[rev-vdW-DF2] SiClF_ad → SiF_ad + Cl_ad on PtSi (011) (Si-terminated, axes b < a < c) (remark: this method missed its lab check): activation barrier from the adsorbed reactant = 0.43 eV
[rev-vdW-DF2] an adlayer of CHC on Rh(211), 1.07 nm² cell: mean formation energy per adsorbate (0.9 per nm², against CH4(g) and H2(g)) = 1.49 eV, mean formation energy per adsorbate (2.8 per nm², against CH4(g) and H2(g)) = 1.53 eV, mean formation energy per adsorbate (3.7 per nm², against CH4(g) and H2(g)) = 1.72 eV, mean formation energy per adsorbate (4.7 per nm², against CH4(g) and H2(g)) = 1.91 eV, mean formation energy per adsorbate (5.6 per nm², against CH4(g) and H2(g)) = 2.04 eV, mean formation energy per adsorbate (6.6 per nm², against CH4(g) and H2(g)) = 2.21 eV
[HSE06 on r²SCAN geometries] amorphous phase of In-Ga-Zn-O with 4:2:3 cation stoichiometry, In atom (neighbours O at 2.11, 2.13, 2.14 and 2.22 Å; nearest metal Ga at 3.14 Å; 1.69 Å from the defect) with the most spin in its sphere at an O vacancy holding one H (charge 0; as H on metal; the missing O was bonded to 1 In, 1 Ga and 2 Zn; nearest metals In at 1.7 Å, In at 2.2 Å, In at 2.3 Å, Zn at 2.9 Å and Ga at 3.4 Å) (remark: not checked against measurements; a learned potential made the glass; this method's Ga and In couplings were 30 to 70% too small in two measured radicals; the isotropic part lacks core polarization; this form is never the stable one in HSE06): isotropic ¹¹⁵In hyperfine coupling = 2384 MHz, principal ¹¹⁵In hyperfine value (smallest in size) = 2297 MHz, principal ¹¹⁵In hyperfine value (middle in size) = 2299 MHz, principal ¹¹⁵In hyperfine value (largest in size) = 2558 MHz
[PBE0-D3(BJ)/SMD//B3LYP-D4 with no outer waters] aqueous conversion of [Ca(H2PO4)(H2O)7]⁺ (dodecahedral, singlet, ligand bound by 1 phosphoryl O, protonated at phosphoryl O ×2) to [Ca(H2PO4)(H2O)6]⁺ (capped trigonal prismatic, singlet, ligand bound by 1 phosphoryl O, protonated at phosphoryl O ×2), balanced by liquid water; ligand, in any protonation state: phosphate (remark: not checked against measurements): standard Gibbs energy change at 25 °C = -8.8 kJ/mol
[rev-vdW-DF2 on r²SCAN+rVV10 geometries] one W atom on free-standing monolayer 1H-WSe2 with one W vacancy (remark: the same calculation in r2SCAN+rVV10 missed its lab check): binding energy (at its deepest site, against the free atom, positive if bound) = 14.00 eV, energy relative to an adatom on the pristine sheet (at its deepest site) = -12.68 eV
[LDA] monoclinic ZrO2, space group P21/c, with Ce substituted on 6.25% of the cation sublattice, εxx = εyy = -1% referred to the polar phase's (001) plane, this phase's own lowest-energy orientation, one SQS realization, Zr30Ce2O64 (remark: not checked against measurements): energy relative to the polar Pca21 film = -15.4 meV per formula unit
[r²SCAN on r²SCAN+rVV10 geometries] free-standing (011) slab of polar orthorhombic (Pca21) Hf0.5Zr0.5O2 with 8 cation layers, polar axis along c, alternating Hf and Zr planes, 4 H2O adsorbed per 37 Å² surface cell on each side (remark: the same calculation in r2SCAN+rVV10 missed its lab check; includes the effect of the field from its faces' net charge; rough, as the bare film leaves this phase): energy change from the bare film (per H2O taken up, negative if favorable) = -1.011 eV
[HSE06] h-BN (space group P63/mmc), interstitial Fe (remark: a lower state may be missing; this method missed its lab check on levels): emission width at 300 K (hole capture at charge 0) = 0.54 eV
[r2SCAN] amorphous In-Ga-Zn oxide (In:Ga:Zn = 1:2:1), Zn atom (neighbours O at 1.92, 1.96 and 1.99 Å; H at 1.69 Å; nearest metal Ga at 2.91 Å; 1.69 Å from the defect) at an O vacancy holding one H (charge -1; as H on metal; the missing O was bonded to 1 Ga and 3 Zn; nearest metals Zn at 1.7 Å, Zn at 1.8 Å, Zn at 2.3 Å, Ga at 2.8 Å and In at 3.5 Å) (remark: such values missed their lab check; a learned potential made the glass; metals trap two of the electrons, and in HSE06 such forms are almost never as stable as charge +1): quadrupole coupling C_Q of ⁶⁷Zn = 18.7 MHz, field-gradient asymmetry η = 0.69
[LAK on r²SCAN geometries] low-density non-crystalline InGaZnO4 (mass density 5.53 g/cm³), O atom (neighbours In at 2.05 Å (which has 4 O), In at 2.21 Å (5 O), In at 2.22 Å (5 O); 3.24 Å from the defect) at an O vacancy (charge +1; the missing O was bonded to 1 In, 1 Ga and 1 Zn; nearest metals Ga at 1.9 Å, In at 2.1 Å, Zn at 2.7 Å, Zn at 2.8 Å and Zn at 3.4 Å) (remark: a learned potential made the glass; it may ionize in a larger cell; this form is never the stable one in HSE06): net s spin on the atom (in its PAW sphere) = 0.004 electrons, net p spin on the atom (in its PAW sphere) = 0.059 electrons
[PBEsol] Pca2₁ Hf0.5Zr0.5O2 with 3.12% Mg on cation sites, compensated by vacancies on 1.56% of O sites, εxx = εyy = +2% referred to the polar phase's (001) plane, this phase's own lowest-energy orientation, one SQS realization, Zr16Hf15MgO63 (remark: not checked against measurements): shortest edge of the pseudocubic cell = 4.975 Å, middle edge of the pseudocubic cell = 5.134 Å, longest edge of the pseudocubic cell = 5.339 Å
[TASK on r²SCAN geometries] 3C-SiC (F-43m) containing 1.5×10²¹ cm⁻³ of substitutional Ga_C (3.12% of the C sublattice), periodic dopants in the neutral charge state, lattice vectors of the r2SCAN-relaxed undoped host, spin-orbit effects omitted (remark: not checked against measurements; the valence band edge is ill-defined): shift on doping of the lowest level into which the valence band edge splits (majority spin) = -0.321 eV, spectral weight of the lowest level into which the valence band edge splits (majority spin) = 70 %, shift on doping of the second-lowest level into which the valence band edge splits (majority spin) = 1.123 eV, spectral weight of the second-lowest level into which the valence band edge splits (majority spin) = 26 %
[scalar-relativistic r²SCAN] isolated neutral He–Hg atom pair, lowest state identified, spin-unrestricted SCF: expectation value of S² (0.35 Å apart) = 2.00, expectation value of S² (0.4 Å apart) = 2.00, expectation value of S² (0.45 Å apart) = 0.00, expectation value of S² (0.5 Å apart) = 0.00, expectation value of S² (0.6 Å apart) = 0.00, expectation value of S² (0.7 Å apart) = 0.00
[r²SCAN+rVV10] bare Al(111), surface Al atom (bonded to 9 Al, and to Ru of the adsorbate; 0.2 Å above the adsorbate-free surface's top heavy atom; one of 3 alike) beside the adsorbed product of the step Ru(dmbd)(CO)3 → Ru(dmbd)(CO)2* + CO* (dmbd = 2,3-dimethylbutadiene), coverage 0.91 per nm² (remark: the product may have lower forms): shortest bond length Al-Al = 2.79 Å, longest bond length Al-Al = 3.00 Å, bond length Al-Ru (to the adsorbate) = 2.88 Å
[r²SCAN + transition-state theory] H_i defect in amorphous In-Zn oxide, cation ratio In:Zn = 1:5, simulation cell of 150 atoms, sample ID 4 (remark: a learned potential made the glass; not checked against measurements): ratio of the proton's diffusivity to the deuteron's (at 100 °C) = 2.0, ratio of the proton's diffusivity to the deuteron's (at 200 °C) = 1.9, ratio of the proton's diffusivity to the deuteron's (at 300 °C) = 1.7, ratio of the proton's diffusivity to the deuteron's (at 400 °C) = 1.6
[r²SCAN + a Boltzmann size-effect model] C40 NbSi2 (space group P6222, no. 180), (10-10) single crystal, in-plane transport perpendicular to [-12-10], fully diffuse surface scattering (p = 0) (remark: not checked against measurements; its bulk resistivity comes from a calculation that missed its lab check): square-wire resistivity at 295 K (5 nm wide) = 41.6 μΩ cm, square-wire resistivity at 295 K (10 nm wide) = 30.7 μΩ cm, square-wire resistivity at 295 K (20 nm wide) = 25.7 μΩ cm
[HSE06] O vacancy with extra H and F, near the a-Al2O3/a-InGaZnO4 interface, 0.4 Å deep in a-Al2O3, measured from interface 2 (remark: one site in one model; a metastable level; includes a wider rearrangement of the stack; this method missed its lab check): transition level above valence band of amorphous InGaZnO4 (+1/0) = 2.37 eV
[r²SCAN+rVV10] Y,Ga-codoped m-Hf0.5Zr0.5O2 (P21/c), 6.25% Y and 6.25% Ga per cation site, compensating V_O on 3.12% of O sites, unstressed, disorder represented by a single Hf14Zr14Y2Ga2O62 quasirandom cell (remark: not checked against measurements): Hill bulk modulus = 182 GPa, Hill shear modulus = 82 GPa
[RPBE//rev-vdW-DF2] reaction Ir(C2H4)2(Cp)* → Ir(cyclo[CCHCHCHCH])(C2H4)2* + H* on Si-terminated IrSi(011) (axes b < a < c): energy of the transition state relative to the gas-phase reactant = 1.21 eV
[ωB97M-V/SMD//B3LYP-D4 with no outer waters] Si(C6H4O2)2(OH)⁻ (aq), trigonal bipyramidal, singlet, ligand bound by 4 phenolic O; ligand, in any protonation state: catecholate: lowest Wiberg bond order from Si to the ligand's phenolic O = 0.53, highest Wiberg bond order from Si to the ligand's phenolic O = 0.62, Wiberg bond order from Si to hydroxide = 0.71
[DD-PBE0] an O vacancy in amorphous In-Ga oxide (In:Ga = 1:5), mean over sites (remark: a learned potential made the glass; not checked against measurements): lowest single-hop barrier (charge +2, the vacancy moves) = 0.72 eV
[scalar-relativistic MP2] isolated neutral Zn–Pd atom pair, lowest potential curve found, separated-atom asymptote set to zero (remark: not checked against measurements): interaction energy (0.6 Å apart) = 1095.9 eV, interaction energy (0.7 Å apart) = 614.5 eV, interaction energy (0.8 Å apart) = 368.5 eV, interaction energy (0.9 Å apart) = 229.7 eV, interaction energy (1 Å apart) = 145.4 eV, interaction energy (1.1 Å apart) = 92.66 eV
[r2SCAN] interstitial La in phosphosilicate glass, one P to every eight Si, in the +3 charge state, mean over the most stable site of each cell (remark: the glass is a bond-switching model): Bader charge of La = 2.34 e, net spin moment = 0 μB
[CCSD(T)//ωB97X-D3(BJ)] electron ionization of gaseous Rh(CO)(N2) with neutral loss of Rh(N2) to leave CO⁺ and 2 free electrons (remark: not checked against measurements; some of this molecule's thresholds have a large triples correction): thermochemical threshold energy at 0 K = 16.15 eV
[detailed balance with unit sticking on rev-vdW-DF2] Ru(EtCp)(dmpd) adsorbed on Ru(10-11), dmpd: 2,4-dimethylpentadienyl (remark: this method missed its lab check on binding energies): log10 of the desorption rate constant in s⁻¹ (200 °C) = -1.7, log10 of the desorption rate constant in s⁻¹ (300 °C) = 1.8, log10 of the desorption rate constant in s⁻¹ (400 °C) = 4.1
[r²SCAN+rVV10//rev-vdW-DF2] reaction cyclo[CH(SiI3)CHCHCHCH]* → (Cp)* + SiI3* on Co/Si-terminated CoSi(100) (remark: the same calculation in rev-vdW-DF2 missed its lab check; the slab's lower magnetic state isn't used): activation barrier from the adsorbed reactant = 0.84 eV, energy of the transition state relative to the gas-phase reactant = -1.70 eV
[PBEsol] OsAl (space group Pm-3m, no. 221), antisite mixing between the sublattices, chemical long-range order 0.75 on a scale from 0 for random to 1 for ordered (remark: run without spin, though such a defect may be magnetic): density of states at the Fermi level = 0.57 states/(eV atom), energy above the perfect crystal = 0.109 eV/atom
[PBE0-D3(BJ)] the gas-phase reaction Pd(tfac)2 → Pd(tfac) + tfac, tfac: trifluoroacetylacetonato: Pd-O distance to the leaving ligand in the reactant = 1.976 Å, total Wiberg-Mayer bond order to the leaving ligand = 0.80, Bader charge on the leaving ligand in the reactant = -0.51 e, electronic dissociation energy to unrelaxed fragments = 413 kJ/mol
[rev-vdW-DF2] reaction Hhfac* → hfac* + H* on Ir(211), Hhfac: hexafluoroacetylacetone (enol), hfac: hexafluoroacetylacetonate (remark: not checked against measurements): reaction energy (each species adsorbed separately) = -0.41 eV
[PBEsol ΔSCF on r²SCAN+rVV10 geometries] clean α-Al2O3(0001) surface, C atom (bonded to H and 2 C; one of 5 alike) of intact adsorbed aniline, coverage = 0.73/nm2 (remark: not checked against measurements): core-level C 1s binding-energy shift (relative to C bonded to H and 2 C in gaseous aniline, 1.39 and 1.39 Å from its heavy neighbours) = 0.99 eV
[ωB97M-V//ωB97X-D3(BJ)] gas-phase dissociative electron attachment e⁻ + GaH2(NMe2) → GaH2⁻ + NMe2 (remark: not checked against measurements): thermochemical threshold energy at 0 K = 2.22 eV
[r2SCAN] amorphous phase of In-Ga-Zn-O with 3:1:2 cation stoichiometry, In atom (bonded to 5 O; 3.75 Å from the defect) at interstitial H (charge -1; as a hydroxyl; nearest metals Zn at 2.4 Å, Zn at 2.4 Å, Zn at 2.6 Å, In at 2.6 Å and In at 2.7 Å) (remark: not checked against measurements; a learned potential made the glass; it may ionize in a larger cell; metals trap two of the electrons, and in HSE06 such forms are almost never as stable as charge +1; without the cell's charged background, about 0.2 eV higher per unit of positive charge; with the core hole its sign may differ): initial-state In 1s binding-energy shift (relative to its element's mean in the defect-free film) = 0.12 eV, initial-state In 1s binding-energy shift (relative to the same atom without the defect) = -0.13 eV